When the etch step (*O)SiF3 + CHF3(g) → *OCHF2 + SiF4(g) (CHF3 breaking the last Si-O back bond; once the site has reacted with 2 HF) on a-SiO2 (4.1 F/nm²) (Si center with bond distances of 1.56, 1.57 and 1.57 Å to F and 1.60 Å to O before reaction, 1.60 Å bond cleaved, 1.45 nm² simulation cell) is calculated with HSE06-D3(BJ)//r²SCAN+rVV10 with a ωB97M-V cluster correction (remark: r2SCAN+rVV10 missed its lab check on barriers; a lower path may exist; one patch of a glass that a learned potential made; one site of one small amorphous model; the surface is metastable, as it has a lower form), the E_act (adsorbed reactants → TS) is 3.20 eV, the ΔETS vs. isolated reactants is 2.95 eV, the reverse activation barrier with respect to the adsorbed final state is 3.10 eV and the overall Ea (max. rise from any state to a later one, incl. desorption) is 3.20 eV.
When a defect pair of a N dopant on an O site and a N dopant on an O site (N_O–N_O) in cubic Y2O3 [Ia-3, cubic] (charge +2, spin 1, about C2 symmetry, nucleus: O with 4 Y at 2.22 to 2.35 Å, 3.03 Å from the atom with the most spin, mean of 2 alike) is calculated with DD-PBE0 on HSE06 geometries, the isotropic ¹⁷O hyperfine constant A_iso is 0.71 MHz, the anisotropic ¹⁷O hyperfine coupling constant b (A∥ = a + 2b) is -0.15 MHz and the spin-up minus spin-down electron count in the atom's Voronoi cell is -0.002 electrons.
When an O atom (bonded to 2 Ga and 1 Zn; 3.21 Å from the defect) at an O vacancy (charge +2; the missing O was bonded to 2 Ga and 1 Zn; nearest metals Ga at 1.8 Å, Zn at 2.5 Å, Ga at 2.6 Å, Ga at 2.7 Å and Ga at 3.4 Å) in Ga-Zn-O in the amorphous phase (Ga:Zn at. ratio 1:1) is calculated with r2SCAN (remark: not checked against measurements; a learned potential made the glass; includes a lasting rearrangement of the glass; without the cell's charged background, about 0.2 eV higher per unit of positive charge; with the core hole its sign may differ), the initial-state oxygen 1s core-electron binding energy minus its mean value in the film without defects is 0.21 eV and the initial-state oxygen 1s core-electron binding energy minus that of the same atom without the defect is 0.08 eV.
When the aqueous conversion of [Sn(NH2OH)(OH)(H2O)2]⁺ (distorted seesaw, singlet, ligand bound by 1 O on N, protonated at amine N) to [Sn(NH2OH)(OH)(H2O)2]⁺ (seesaw, singlet, ligand bound by 1 amine N, protonated at O on N) (ligand, in any protonation state: hydroxylamine) is calculated with LC-ωPBE-D3(BJ)/SMD//B3LYP-D4 with no outer waters (remark: not checked against measurements), the ΔG°(25 °C) is 2.9 kJ mol⁻¹.
We ran r²SCAN+rVV10 on rescaled r²SCAN geometries on F trapped at a vacancy of Hf in hexagonal HfB2 [P6/mmm, hexagonal] (remark: not checked against measurements) and found that its log₁₀ cv for 50% F trapping at 100 °C (cv in vacancies per host atom) is -43.3, its log₁₀ cv for 50% F trapping at 400 °C (cv in vacancies per host atom) is -24.6 and its log₁₀ cv for 50% F trapping at 800 °C (cv in vacancies per host atom) is -16.0.
When an O atom (bonded to Mo) of intact adsorbed MoO2Cl2 on clean β-Ga2O3(010) surface (θ = 0.73 nm⁻²) is calculated with r²SCAN ΔSCF on r²SCAN+rVV10 geometries (remark: its lab check passed, but had no case like this; the surface is metastable, as it has a lower form; at best metastable, as a reacted form is lower), the initial-state component of the O 1s binding energy shift with respect to the substrate line is 1.25 eV.
When ZrCp2Cl2 adsorbed on Al-terminated D023-ZrAl3(110) is calculated with rev-vdW-DF2, the ΔZPE of adsorption is 0 eV, the q_ads (Bader) is -0.55 e, the ΔΦ_ads at an area of 2.45 nm² per adsorbate is -0.79 eV and the largest harmonic frequency of the adsorbed species is 3157 cm⁻¹.
We ran PBEsol ΔSCF on r²SCAN+rVV10 geometries on a surface Al atom (bonded to 4 O, and to Cl of the adsorbate; 1.0 Å below the adsorbate-free surface's top heavy atom) beside intact adsorbed TiCl4 on pristine am-Al2O3 surface (θ = 0.90 nm⁻²) (remark: its lab check passed, but had no case like this; one small patch, and a learned potential made the glass; at best metastable, as a reacted form is lower) and found that its Al 2p3/2 core-level shift with respect to the substrate line is 0.49 eV.
When the Br-loss step SiBrCl* → SiCl* + Br* on the ScSi(010) slab (Sc/Si-terminated, bulk cell edges c < a < b) is calculated with harmonic transition-state theory on rev-vdW-DF2 (remark: this method missed its lab check on barriers; a bond is so stretched that an adsorbate may be little more than its pieces; the saddle is mainly another motion than the bond's breaking), the log10(k_rev/s⁻¹) at 300 °C, per site at unit coverages is 1.8.
When the reaction O-Mg(C5H5)* + O3 → O-Mg(C5H5O3)* (oxidant's insertion; following O-H* + MgCp2 → O-Mg(C5H5)* + CpH; the grafted Mg is bonded to one O and two OH of the surface) on hydroxylated MgO(111) at a bridging OH density of 13.1 nm⁻² (0.91 nm² slab cell) is calculated with ωB97M-V//r²SCAN+rVV10 (remark: not checked against measurements), the energy of reaction, from isolated reactants to product is -1.45 eV.
We ran r2SCAN on a defect pair of a native C interstitial and a native C interstitial (C_i–C_i) in cubic C [Fd-3m, cubic] (charge 0, C1 symmetry, local vibrational mode: the highest of 5 found about its light atoms) (remark: the defect has a further local mode, which wasn't calculated) and found that its kinetic-energy share of the mode on the defect's C lying closer to its nearest C neighbour is 0.46, its squared amplitude of the mode's normalized mass-weighted eigenvector on one C atom 1.28 Å from the defect's C is 0.39, its squared amplitude of the mode's normalized mass-weighted eigenvector on one C atom 1.34 Å from the defect's C is 0.10, its squared amplitude of the normalized mass-weighted eigenvector on a C atom close to the defect is 0.04 and its θ from ⟨110⟩ of the vibrational motion, defect C with the shorter distance to its nearest C is 18 deg.
When a top Ga atom (originally bonded to 3 N and 2 Cl) carrying 1 Me2amd (the surface has 1 Cl fewer; Me2amd = N,N'-dimethylacetamidinate) on GaN(0001) with three Cl for every four top Ga atoms (lateral cell area of 1.05 nm²) is calculated with r²SCAN+rVV10 (remark: the polar slab has an unscreened field), the q_Bader(Ga) is 1.70 e, the net Bader charge of all ligands is -0.44 e, the Ga atom outward displacement is 0.01 angstrom, the bond length from the Ga atom to its nearest bonded surface atom is 1.94 angstrom and the number of bonds still linking the Ga atom to the surface is 3.
When N substituting for O, with F added, near the a-Al2O3/a-InGaZnO4 interface (distance from interface 1 into the amorphous InGaZnO4: 0.2 Å) is calculated with HSE06 (remark: one site in one model; includes a wider rearrangement of the stack; its depth differs with its charge; not checked against measurements), the binding energy of F relative to interstitial F at 6.3 Å into the amorphous InGaZnO4, positive for bound, EF at the a-InGaZnO4 midgap is 1.54 eV.
When CH3CH2OH* dissociation to CH3CHOH* + H* on CH2CHCHCH2/Ru(0001) with 2.0 CH2CHCHCH2 species/nm² (simulation cell of 1.02 nm² in the surface plane) is calculated with harmonic transition-state theory on r²SCAN+rVV10//rev-vdW-DF2 (remark: the same calculation in rev-vdW-DF2 missed its lab check on clean surfaces' barriers; any barrier to entering the layer is left out), the common logarithm of the reaction probability per surface collision from the gas phase at 300 °C, layer blocking not included is -2.9.
We ran TASK on r²SCAN+rVV10 geometries on HfS2 (P-3m1) with Re on 4.17% of the Hf sites (6.2×10²⁰ cm⁻³) (bulk layered crystal, periodic array of neutral dopants, at the undoped r2SCAN+rVV10 lattice, no spin-orbit coupling) (remark: not checked against measurements) and found that its CB group velocity divided by that of the pristine host, corrected for supercell folding and taken at the level one electron per impurity atom would reach is 0.87, its spectral weight of the unfolded conduction band at the hypothetical EF for n = N_dopant is 70 %, its Re-projected weight of the conduction band at the EF expected for one electron per dopant is 18 % and its percentage contribution of the replaced atom to the undoped conduction band, at the level it would fill to if each dopant gave one electron is 3.4 %.
When an O atom (bonded to 3 Ga at 1.81 to 2.00 Å) in amorphous Ga-Zn oxide (Ga:Zn = 5:1) (defect-free, quenched sample 8) is calculated with r²SCAN with semicore states (remark: such values missed their lab check; a learned potential made the glass), the nuclear quadrupole coupling constant C_Q of ¹⁷O is 5.07 MHz.
We ran HSE06 on r²SCAN geometries on the F-43m InSb host with scandium incorporated at 3.12% of the indium lattice positions (4.5×10²⁰ cm⁻³) (periodically repeated neutral impurity, at the pure host's r2SCAN+rVV10 lattice constants, SOC not included) (remark: not checked against measurements) and found that its number of free carriers each dopant contributes to the host bands is 0.00, its theoretical band gap Eg of the undoped host is 0.317 eV and its theoretical Eg between filled and empty bands (doped supercell, sampled k-points) is 0.479 eV.
When a Ru interstitial (Ru_i) in tetragonal InAlP2 [P-4m2, tetragonal] is calculated with DD-RSH-CAM (remark: a lower state may be missing; less sure for a partly filled d or f shell; this method missed its lab check), the (1+/2+) charge transition level above the VBM is 0.53 eV, the (1+/2+) charge transition level below the CBM is 1.84 eV, the (0/1+) charge transition level above the VBM is 1.01 eV and the (0/1+) charge transition level below the CBM is 1.36 eV.
When C-for-Si substitutional defect at the coincidence heterointerface between C54 TiSi2(001) and bcc Ta(110) (1 solute atom per 1.18 nm², 6:15 surface cell match, 10.7° rotation, Ta strained by 1.6% and 0.2%, a < b < c setting) is calculated with PBEsol (remark: not checked against measurements; an idealized interface, with no sites tried inside the Ta; a lower, rearranged form isn't counted; the solute relaxes over 1 Å off that site), the segregation energy from its most stable form, off the lattice sites beside an empty Si site, in bulk TiSi2 (negative if bound) (most stable site) is -2.52 eV.
We ran r²SCAN with a full core hole on an O atom (neighbours Zn at 1.94 Å (which has 4 O), In at 2.17 Å (5 O), In at 2.28 Å (5 O), In at 2.33 Å (5 O)) in In-Zn-O in the amorphous phase (In:Zn at. ratio 2:1) (defect-free quenched configuration #3, spectral broadening 1 eV, measured ZnO peak used as the energy calibration standard) (remark: such values missed their lab check; a learned potential made the glass) and found that its O K-edge absorption threshold (taken at a cross-section of 0.25 Mb) is 531.43 eV, its centroid energy of the O K-edge absorption spectrum between 528 and 548 eV is 538.40 eV, its position of the 1st of 5 absorption peaks at the O K edge is 533.3 eV, its energy of the 2nd of 5 peaks in the O K-edge XANES is 537.2 eV, its position of the 3rd of 5 oxygen K-edge X-ray absorption peaks is 539.9 eV and its energy position of peak 4 of 5 in the O K-edge X-ray absorption near-edge structure is 542.6 eV.
When the gas-phase ligand exchange Ir(acac)(cod) + TiCl4 → Ir(cod)Cl + Ti(acac)Cl3 (acac: acetylacetonate, cod: 1,5-cyclooctadiene) is calculated with transition-state theory with Eckart tunneling on PBE0-D3(BJ)//ωB97X-D3(BJ) (remark: not checked against measurements; overstated, as the saddle lies below the reactants), the base-10 logarithm of the limiting high-pressure rate constant k∞ in cm³ molecule⁻¹ s⁻¹ at 100 °C is -16.1, the base-10 logarithm of the limiting high-pressure rate constant k∞ in cm³ molecule⁻¹ s⁻¹ at 200 °C is -16.1, the base-10 logarithm of the limiting high-pressure rate constant k∞ in cm³ molecule⁻¹ s⁻¹ at 300 °C is -16.1 and the base-10 logarithm of the limiting high-pressure rate constant k∞ in cm³ molecule⁻¹ s⁻¹ at 400 °C is -16.0.
We ran r²SCAN ΔSCF on a defect pair of a N dopant on an O site and a Ta dopant on a Zr site (N_O–Ta_Zr) in m-ZrO2 (charge 0, on the O site with 4 Zr at 2.15 to 2.27 Å, atom: N with 1 Ta at 1.98 Å, 3 Zr at 2.18 to 2.29 Å and 1 O at 2.57 Å, part of the defect) (remark: such values missed their lab check) and found that its N 1s BE shift referenced to the nitrogen-on-oxygen defect with charge -1 is 0.54 eV, its initial-state component of the N 1s XPS chemical shift, referenced to nitrogen substituting for oxygen in the -1 charge state is 0.56 eV and its final-state contribution to the N 1s core-level shift relative to N on the O site in charge state -1 is -0.02 eV.
When a defect pair of a F dopant on an O site and a H interstitial (F_O–H_i) in wurtzite BeO [P63mc, hexagonal] (charge 0, Cs symmetry, local vibrational mode: the 3rd highest of 3, a bend or wag of H across its bonds to Be and Be) is calculated with r2SCAN, the harmonic wavenumber is 1264 cm⁻¹.
When the Si-Si bond oxidation of SiH3-SiH3 (silicon cluster model) by H2SO5 in aqueous solution (1 mol dm⁻³ preassociated etchant, 3 further water molecules treated explicitly, oxidation in one elementary step) is calculated with DLPNO-CCSD(T)/CBS//B3LYP-D4 plus ωB97M-V/SMD solvation (remark: this method missed its lab check; another saddle is lower in this method), the lg(k/s⁻¹) per bond from Eyring theory at 25 °C and c(preassociated etchant) = 1 mol/L is -10.2.